First-principles data

Cr₂SrAs₂ in I4/mmm (ε = +3.6% along [001], all other strain components zero) was studied in DFT (PBE), where its magnetic moment per atom equals 0.00 μB/atom.

Cu₂F₃ in R3̄c was studied in WC, where its magnetic moment per atom equals 0.20 μB/atom.

SnFeGe in Ima2 (spins ferromagnetic) was studied in LDA (VWN), where its magnetic moment per atom equals 0.39 μB/atom.

Within DFT (LDA), VWS₃Se in P3m1 is found to have a magnetic moment per atom of 0.08 μB/atom.